tetragonal BTO [P4mm], Fe_Ti, under the most favorable growth conditions for the defect | r²SCAN with HSE06 band edges (remark: further charges may be stable; By its imaginary polar vibration the perfect crystal would distort at 0 K, and these numbers are for the undistorted form) | formation energy with Fermi level in mid gap: 0.17 eV
Pb₂RaI₆ [C2/m] | r²SCAN+rVV10 | energy above hull: 59 meV/atom | cohesive energy: 2.96 eV/atom | density: 5.56 g/cm³ | formation energy with spin-orbit coupling: -1.053 eV/atom
(10-2)-oriented Cu₃AgF₉ surface [P2₁/m], 2 F termination above 2 F and AgF | r2SCAN | tensile surface stress averaged over directions: 1.0 N/m
(001)-oriented Ga₂IrSc₃ surface [P4/mmm], Ga termination above Sc and Ga | r2SCAN | work function: 4.16 eV
Ba₃P₂Se₈ [P2₁/c], Br_Se, 4e (0.12, 0.55, 0.15) | r²SCAN+rVV10 with HSE06 band edges | zero phonon line (hole capture at charge 0): 1.08 eV | relaxation energy (hole capture at charge 0): 0.71 eV | mean phonon energy (hole capture at charge 0): 15 meV | lower bound on the Huang Rhys factor (hole capture at charge 0): 48.2 | classical barrier to nonradiative capture (hole capture at charge 0): 0.05 eV
Fe0.75Al0.25F3 [R-3c], random alloy | r²SCAN+U | volume: 12.2 Å³ per atom
(011)-oriented ZnRuCa surface [Imma], Ca termination above Ru₂Zn | r2SCAN | work function: 1.97 eV
(0001)-oriented GaInTi₄N₂ surface [P-6m2], In termination above Ti | r2SCAN | work function: 3.84 eV